{"compound": "pristine Ru(0001)", "system": "surface Ru atom (bonded to 9 Ru, and to Ti of the adsorbate; level with the adsorbate-free surface's top heavy atom; one of 2 alike) beside the adsorbed product of the step TiCl2* → TiCl* + Cl* (earlier: TiCl4 dissociates at its bond to Cl, then the fragment gives Cl to the face), surface coverage 0.99 nm⁻²", "method": "r2SCAN ΔSCF on r2SCAN+rVV10 geometries", "remark": "its lab check passed, but had no case like this; the product may have lower forms", "core-level Ru 3d5/2 binding energy (from the Fermi level, calibrated to one measured line) [eV]": 279.54, "core-level Ru 3d5/2 binding-energy shift (relative to the substrate's own line) [eV]": -0.46, "initial-state part of the Ru 3d5/2 shift (relative to the substrate's own line) [eV]": -0.53, "final-state (screening) part of the Ru 3d5/2 shift (relative to the substrate's own line) [eV]": 0.07}